Calculated properties

compound	symmetry	method	formation enthalpy [eV per atom]
CdSn₅O₆	Pmm2, no. 25	rVV10	-1.34